DFT results

| compound | space group | case | expt. | functional | remark | result |
|---|---|---|---|---|---|---|
| ordered Al0.5Ga0.5Sb | C222, orthorhombic | - | - | SevenNet-0 (machine-learned potential) | - | energy of formation 0.06 eV/atom |
| Cu2Ga2SeS3 | I4/mmm | - | CuGaS1.5Se0.5 (alloy, I-42d): optical gap 2.14 eV (absorption) | DFT-PBEsol | - | theoretical band gap 0.00 eV |
| MnZn | Pm-3m, cubic | neutral Mn_Zn, supercell size: 32 atoms, chemical potential limit: Mn-rich | - | PET-OMat-S (machine-learned potential) | - | defect formation energy 0.53 eV |
| Sn2SeO3 | R-3m, rhombohedral | P_Se, substitution level 1/4 | - | LAK | doubtful: it includes the strain energy of another functional's geometry | substitution energy 2.28 eV |
| Na4RuIrO6 | C2 | - | - | MACE-MPA-0 (machine-learned potential) | - | energy of formation -1.40 eV/atom |
| Mg2ZnO3(100) slab | C2/m, monoclinic | film thickness 19.2 Å | - | HSE06@PBE | - | ionization energy 6.57 eV |
| B19 TiPd(110) slab | Pmma, orthorhombic | film thickness 9.6 Å | - | optB86b-vdW | - | density of states within about 0.2 eV of the Fermi level 1.235 states/eV per atom |
| wurtzite GaN | P63mc | (10-10) surface, 8.4 Å film | - | revPBE | doubtful: it includes the strain energy of another functional's geometry | surface energy 1.52 J/m2 |
| RuNiGe2 | P21, monoclinic | - | - | DFT-PBE | - | density of states at the Fermi level 0.150 states/eV per atom |
| MoW2N3 | P31c, trigonal | vanadium-on-W substitution (site 1 of 2), substitution level 1/12 | - | DFT-r2SCAN | - | lattice constant a 4.953 Å; lattice constant c 5.716 Å; mean distance from the doped site to its 6 nearest neighbours 2.171 Å; change in volume per atom -0.849 % |
| silver aluminium telluride(11-20) slab | P3m1, trigonal | film thickness 8.8 Å | - | DFT-PBE | - | ionization energy 5.25 eV |
| CsGaS2-mC16(001) slab | C2/c, monoclinic | film thickness 8.3 Å | - | DFT-r2SCAN | - | ionization energy 5.53 eV |
| CdI2-type nickel ditelluride(10-10) slab | - | film thickness 9.9 Å | - | PET-OMat-S (machine-learned potential) | - | surface energy 0.38 J/m2 |
| ordered InTe0.5Se0.5 | R3m, rhombohedral | freestanding sheet, 3-layer | - | PBE+D4 | doubtful | electron affinity 4.30 eV |
| delta-WN | P-6m2 | Sb substituting for W, 5.56% Sb | - | DFT-r2SCAN | - | density of states within about 0.4 eV of the Fermi level 0.387 states/eV per atom |
| Sb2Se3 | Pnma | sheet, 3 layers | bulk Sb2Se3 (Pnma): band gap 1.18 eV (298 K) | HSE06@PBE | - | theoretical band gap 1.24 eV |
| Ga5AlN6 | P31m | - | - | DFT-PBEsol | - | theoretical band gap 2.26 eV |
| SbAs4P3 | R3m, rhombohedral | - | - | SCAN | doubtful: it includes the strain energy of another functional's geometry | energy of formation 0.13 eV/atom |
| TiTaNbC3(110) slab | I4mm, tetragonal | film thickness 4.4 Å | - | MACE-MPA-0 (machine-learned potential) | - | surface energy 2.01 J/m2 |
| CdHgGa2Al2Te8 | C2 | - | - | DFT-PBEsol | - | mean distance from Hg to its 4 nearest neighbours 2.816 Å; mean distance from Cd to its 4 nearest neighbours 2.802 Å |
| Ga6P3Sb2As | P1, triclinic | Cd_Ga (site 1 of 3), substitution level 1/18 | - | MACE-MPA-0 (machine-learned potential) | - | substitution energy 0.55 eV |
| ilmenite-type manganese metastannate | - | neutral Sn_Mn, 40-atom supercell | - | DFT-PBE | - | net spin moment of the cell 5.001 μB; largest spin moment on one atom 4.435 μB |
| Ti3Co2NiSi3 | Amm2 | - | - | DFT-PBE | - | energy of formation -0.79 eV/atom |
| Cd2HgS3 | P3m1, trigonal | In_Hg (site 2 of 2), substitution level 1/6 | - | MACE-MPA-0 (machine-learned potential) | - | substitution energy -0.83 eV |
| ordered Ge0.5Si0.5P | Cm, monoclinic | freestanding sheet, 2-layer | - | HSE06@PBE | doubtful | electron affinity 3.92 eV |
| ZrO2 | P42/nmc | neutral O interstitial, 24-atom cell, O-rich | - | DFT-PBEsol | - | defect formation energy 1.54 eV |
| In2AlSb3 | P3m1 | Cd substituting for Al, 1 in 4 | - | DFT-PBE | doubtful | net spin moment of the cell 0.056 μB; largest spin moment on one atom 0.003 μB |
| rock-salt magnesium selenide(001) slab | Fm-3m, cubic | film thickness 10.9 Å | - | HSE06@PBE | - | electron affinity 2.99 eV |
| ordered Ba1.5Sr1.5PbO | P-4m2, tetragonal | - | - | DFT-HSE06 | doubtful: the step to a band edge, which was taken from another method's bands, may not hold here | theoretical band gap 0.00 eV |
| NaCl-type calcium sulphide(001) slab | - | film thickness 8.5 Å | - | AM05 | doubtful | electron affinity 2.73 eV |
| NbW2MoS8 | P3m1, trigonal | neutral Nb_W (site 1 of 2), 36-atom supercell | - | PBE+D3(BJ) | doubtful | density of states within about 0.4 eV of the Fermi level 0.263 states/eV per atom |
| Zr2O2STe | P21 | (100) surface, 5.8 Å film | - | DFT-PBE | doubtful: it includes the strain energy of another functional's geometry | surface energy 0.69 J/m2 |